Simulation summary

formula; case; theory; remark; excess stress per face along the cell's 5.04 Å edge (positive if tensile) [N/m]; excess stress per face perpendicular to the cell's 5.04 Å edge (positive if tensile) [N/m]; magnitude of the shear excess stress per face along the cell's 5.04 Å edge [N/m]
a free-standing (001) film of 6 cation layers cut from polar orthorhombic (Pca21) Hf0.5Zr0.5O2; polar axis c, Hf and Zr in alternate planes, with 2 × (OH⁻ added on the positive face and H⁺ added on the negative face) per 26 Å² cell, faces named by its polarization as cut; r2SCAN+rVV10; "not checked against measurements; the film left that phase as it relaxed, and what it became depends on the search"; -1.80; 1.94; 0.38
unsupported 4-cation-layer HfO₂ (001) slab cleaved from the tetragonal P42/nmc phase; planes indexed using lattice constants 3.6, 3.6, 5.2 Å, after adsorption of 2 H₂O on each face of the 25 Å² cell; r2SCAN+rVV10; "not checked against measurements; the film left that phase as it relaxed, and what it became depends on the search"; -0.82; 1.64; 1.34